Nb segregant at the Σ11 (113)[1-10] STGB in fcc Rh (Rh substitutional site, 1.3 Å off the boundary plane, 1 solute/0.84 nm²) was studied in DFT-r2SCAN (remark: this method missed its lab check), where its E_seg relative to a substitutional site in bulk Rh (negative if bound) equals -0.05 eV.